DFT results

Calculations on L12 PtNi3 (Pm-3m) with GGA-PBEsol yield an electronic DOS in a window of about ±0.2 eV centered on the Fermi energy of 1.626 states/eV per atom, a spin polarisation near the Fermi level of -69.31 % and a maximum local spin moment of 0.717 μB.
With r²SCAN, we obtain for tetragonal TaAl (P4/mmm, #123) an electronic DOS in a window of about ±0.2 eV centered on the Fermi energy of 0.374 states/eV per atom, a ⟨v<sub>F</sub>⟩ of 6.207 10⁵ m/s, an elastic stiffness c11 of 370.4 GPa, an elastic stiffness c12 of 32.70 GPa, an elastic stiffness c13 of 119.0 GPa and an elastic stiffness c33 of 231.6 GPa.
Calculations on tetragonal InSrN (P4<sub>2</sub>/mmc, #131) (at the lattice parameters of LiSrN) with TPSS yield an electronic DOS in a window of about ±0.2 eV centered on the Fermi energy of 0.426 states/eV per atom.
With GGA-PBE, we obtain for hexagonal RuGe (P6<sub>3</sub>/mmc, #194) (relaxed from the NiAs structure type) an electronic DOS in a window of about ±0.2 eV centered on the Fermi energy of 0.579 states/eV per atom.